DFT results

With PBEsol, we obtain for zincblende CuBr (+1% biaxial strain in the (111) plane) a conduction-band effective mass of 0.11 m_0. When unstrained CuBr (F-43m) is measured, the electron mass is 0.28 m_e (from exciton shifts and reduced mass 0.23, exciton band shift ratio).